Au3NbTe4 (space group P-43m, cubic)
functional: r2SCAN+rVV10
rigidity modulus: 19 GPa
Young's modulus E: 47 GPa

LaPtGe (space group P63/mmc, hexagonal)
functional: r2SCAN
rigidity modulus: 32 GPa
Young's modulus E: 87 GPa

Mn4Sb2O9 (space group Pbcn, orthorhombic)
functional: r2SCAN+U
rigidity modulus: 47 GPa
Young's modulus E: 126 GPa

CaPt3P (space group P4/nmm, tetragonal)
functional: PBEsol
rigidity modulus: 64 GPa
Young's modulus E: 170 GPa

VGaGe (space group Fdd2, orthorhombic)
functional: r2SCAN+rVV10
rigidity modulus: 96 GPa
Young's modulus E: 224 GPa

Li3Mg3SbAs2 (space group Imm2)
functional: r2SCAN+rVV10
rigidity modulus: 36 GPa
Young's modulus E: 86 GPa

Y2Cr2C3 (space group C2/m, monoclinic)
functional: r2SCAN
rigidity modulus: 91 GPa
Young's modulus E: 222 GPa

SnGeO3 (space group R-3, rhombohedral)
functional: PBEsol
rigidity modulus: 26 GPa
Young's modulus E: 64 GPa

AlHf4N3 (space group P63/mmc, hexagonal)
functional: r2SCAN
rigidity modulus: 134 GPa
Young's modulus E: 330 GPa

YTi7N8 (space group Fm-3m, cubic)
functional: r2SCAN
rigidity modulus: 182 GPa
Young's modulus E: 448 GPa

Cs2(N3)I (space group I4/mmm, tetragonal)
functional: r2SCAN+rVV10
rigidity modulus: 10 GPa
Young's modulus E: 25 GPa

YMnGe (space group Pnma)
functional: r2SCAN
rigidity modulus: 61 GPa
Young's modulus E: 147 GPa